Formula	Space group	Method	Result
CaGa₂	P6₃/mmc	Meep, on r2SCAN	extinction ratio of the wire-grid polariser at a wavelength of 365 nm 30.1 dB; wire-grid polarizer transmittance at 365 nm 70 %
Sn₅SbTe₄	I4/m	r2SCAN+rVV10	shear modulus G 25 GPa; Young's modulus of elasticity 64 GPa